First-principles data

- pyrite-type RhS$_2$: r2SCAN theoretical band gap 0.00 eV